Calculated properties

Calculations on the reaction ZrCl* + 3 F* → Zr vacancy + ZrF3Cl(g) at a top Zr atom (originally bonded to 6 F; already out on the surface, 6.4 Å from its lattice site) on fluorinated m-ZrO$_2$(-111) with 18.0 F/nm² (1.33 nm² supercell with the surface rebuilt) with rev-vdW-DF2//r2SCAN+rVV10 (remark: not checked against measurements; the surface has many rebuilt forms, and lower ones may exist; the surface is metastable, as it has a lower form) yield an energy to desorb the etch product of 1.98 eV.
With HSE06-D3(BJ)//r2SCAN+rVV10, we obtain for the reaction Mg(C2H5)2* → Mg vacancy + Mg(C2H5)2(g) at a top Mg atom (originally bonded to 5 F) on MgF$_2$(110) (surface unit cell of 1.58 nm²) (remark: not checked against measurements) an energy to desorb the etch product of 3.13 eV.
Calculations on the reaction Al(en)* + 3 F* → Al vacancy + AlF3(en)(g) (en = ethylenediamine) at a top Al atom (originally bonded to 6 F) on α-AlF3(01-12) at its sixfold site (1.92 nm² cell) with rev-vdW-DF2//r2SCAN+rVV10 (remark: not checked against measurements) yield an energy to desorb the etch product of 6.50 eV.
Calculations on the reaction Cu(OH)* → Cu vacancy + Cu(OH)(g) at a top Cu atom (originally bonded to 3 Cl) on CuCl(110) (surface unit cell of 1.60 nm²) with ωB97M-V//r2SCAN+rVV10 (remark: not checked against measurements; the whole slab distorted, so it may not be the real surface) yield an energy to desorb the etch product of 2.99 eV.
With rev-vdW-DF2//r2SCAN+rVV10, we obtain for the reaction Cd(Me2amd)2* → Cd vacancy + Cd(Me2amd)2(g) (Me2amd = N,N'-dimethylacetamidinate) at a top Cd atom (originally bonded to 7 F) on CdF2(111) (1.50 nm² cell) (remark: not checked against measurements; a state may be metastable) an energy to desorb the etch product of 3.43 eV.
With RPBE//r2SCAN+rVV10, we obtain for the reaction In(tfac)3* → In vacancy + In(tfac)3(g) (tfac = trifluoroacetylacetonate) at a top In atom (originally bonded to 3 O and 3 F) on fluorinated bixbyite In$_2$O$_3$(111) with 3.4 F/nm² (surface unit cell of 1.78 nm²) (remark: not checked against measurements; a state may be metastable) an energy to desorb the etch product of -1.22 eV.
With HSE06-D3(BJ)//r2SCAN+rVV10, we obtain for the reaction CaH* + F* → Ca vacancy + CaHF(g) at a top Ca atom (originally bonded to 7 F) on CaF$_2$(111) (surface unit cell of 1.52 nm²) (remark: not checked against measurements) an energy to desorb the etch product of 6.23 eV.
With HSE06-D3(BJ)//r2SCAN+rVV10, we obtain for the reaction Sc(acnac)* + 2 F* → Sc vacancy + ScF2(acnac)(g) (acnac = 4-iminopent-2-en-2-olate) at a top Sc atom (originally bonded to 5 F) on fivefold site of ScF$_3$(100) (surface unit cell of 1.62 nm²) (remark: not checked against measurements; includes a rearrangement of the surface; the vacancy's form may be peculiar to r2SCAN+rVV10) an energy to desorb the etch product of 5.62 eV.